Computed values

formula  symmetry  case  functional  remark  result
DyCo2SnGe  I4mm  -  PET-OMat-S (machine-learned potential)  -  elastic stiffness c44 61.23 GPa
PdZnPb2O6  R3, no. 146  -  GGA-PBE  -  volume per atom 13.3 Å³/atom
Nb3MoO6  R3  -0.5% biaxial strain in the (0001) plane  CHGNet 0.3.0 (machine-learned potential)  -  volume per atom 12.0 Å³/atom
BaFCl  P4/nmm, no. 129  +2.25% (001) biaxial strain  GGA-PBEsol  -  calculated lowest direct bandgap 5.337 eV
SiGe  P63/mmc  +1.2% uniaxial strain along [11-20]  GGA-PBEsol  -  volume per atom 21.6 Å³/atom
ordered Ge0.5Si2.5N4  R-3m, no. 166  +0.75% (0001) biaxial strain  PET-OMat-S+D3(BJ) (machine-learned potential)  -  E(ε) − E(0) 2.236 meV atom⁻¹; mean in-plane stress σ_∥ (positive = tensile) 5.513 GPa
ZnB2CSi  Pmn21  at 1.5 GPa  PET-OMat-S (machine-learned potential)  -  volume per atom 12.5 Å³/atom
GeS  -  two-dimensional structure  GGA-PBEsol  -  average electron effective mass 0.17 m_0
ordered Ge0.5Sn0.5O2  Cmmm, no. 65  -  LDA  -  calculated lowest direct bandgap 0.651 eV
ordered Zr0.5Ti0.5N  R-3m, no. 166  +1.6% biaxial strain in (0001), no Poisson relaxation  GGA-PBE  -  average distance from each atom to its closest neighbor 2.228 Å; shortest bond length from Zr to its first coordination sphere 2.282 Å; maximum first-shell Zr–neighbour separation r_max 2.291 Å
InI  -  two-dimensional structure  LDA  without LO-TO splitting  highest-frequency Γ mode without LO–TO splitting 110 cm⁻¹
CoCu  C2/m  -  LDA  -  electronic DOS in a window of about ±0.2 eV centered on the Fermi energy 0.942 states/eV per atom; mean Fermi speed 2.785 10⁵ m/s; spin polarization near E_F -61.55 %; maximum local spin moment 1.488 Bohr magnetons